DFT-r2SCAN gives a Pd substitutional on Li (Pd_Li) in LiBa2AgP2 (P-6m2, hexagonal) (1 in 4) a unit-cell parameter a of 4.458 angstrom, a length of lattice vector c of 8.978 angstrom, an average of the 3 shortest interatomic distances from the doping site of 2.569 angstrom and a change in cell volume per atom of -0.598 %.
OFR2 predicts that TiNi5 (F-43m, cubic) has a N(E) within ~0.4 eV of E_F of 1.270 states/eV per atom.
DFT-r2SCAN predicts that a neutral vacancy on the C sublattice (V_C) (next to 6 Ti) in Ti2MoC2Si (P6_3mc, hexagonal) (48-atom cell) has an average outward displacement of the defect's nearest neighbors of 0.066 angstrom and a greatest distance moved by any host atom of 0.075 angstrom.
N12 gives the (11-20) surface of PdNi5 (P-6m2) (7.6 Å film) a net magnetization of 0.58 μB per atom.